DFT results

Crystal & System & Functional & Remark & Result \\
\hline
a free-standing (0001) film of 7 cation layers cut from wurtzite (P63mc) AlN & 2×2 cell, with 3 × (OH⁻ added on the positive face and H⁺ added on the negative face), doped with 1 Ga for Al per 33 Å² cell, dopants in the outermost cation layer at the polarization's positive face & r²SCAN+rVV10 & not checked against measurements & average change in bond vectors upon doping, cation layer 7 counted from the polarization-positive face 0.00 Å \\
free-standing rs-MgO(100) (bulk space group Fm-3m, thickness of 7 cation layers) & 3×3 cell with bare faces: 1 Ca substituted for Mg, 79 Å² cell, dopant layer = 2nd cation layer from the surface & r²SCAN+rVV10 & not checked against measurements & dopant-induced mean bond-vector change of cation layer 7 (layers counted from the face near the dopants) 0.00 Å \\